{"compound": "Pd5SnSe2", "system": "Ni at the Pd position (Ni_Pd) (10-fold site) in a sheet, 1 in 20", "method": "r2SCAN+rVV10", "E_vac − EF [eV]": 5.02}
{"compound": "CdIn2GeAs4 (100) surface", "space_group": "No. 121", "system": "15.1 Å film", "method": "DFT-r2SCAN", "E_vac − EF [eV]": 3.95}